Computed values

Q: What does r²SCAN give for Ag and Cr on each other's sites in AgCr2S4 (space group Fd-3m) (charge: 0)?
A: The formation energy of a close antisite pair is 1.44 eV.

Q: What does r²SCAN give for Al and Cu on each other's sites in Ca3Cu2Al7 (space group R-3m) (charge: 0)?
A: The formation energy of a close antisite pair is 0.54 eV.

Task: estimate the r²SCAN result for S and Se on each other's sites in Sc2SeS2 (space group Immm) (charge: 0).
Answer: formation energy of a close antisite pair 0.17 eV

Task: estimate the r²SCAN result for Mg/Sn site exchange in inverse spinel Mg2SnO4 (space group Imma) (charge: 0).
Answer: formation energy of a close antisite pair 0.68 eV